First-principles data

According to PBE, Sr3FeN3 (P63/m) has a net magnetization of 0.00 μB/atom.